Calculated properties

## CoSi (cobalt monosilicide) (P213, No. 198), one H atom captured by the Si monovacancy, H adjacent to 3 Co
PBEsol on rescaled r2SCAN geometries results
remark: not checked against measurements
binding energy Eb between the vacancy and the H interstitial (zero-point vibrations omitted, positive if binding is favourable): 1.34 eV
energy released when the vacancy captures an interstitial H atom (positive if exothermic, with r²SCAN zero-point correction): 1.36 eV